{"compound": "(201)-oriented ZrTi3N3 surface", "space_group": "Cm", "method": "PBEsol", "surface formation energy [J/m²]": 2.02}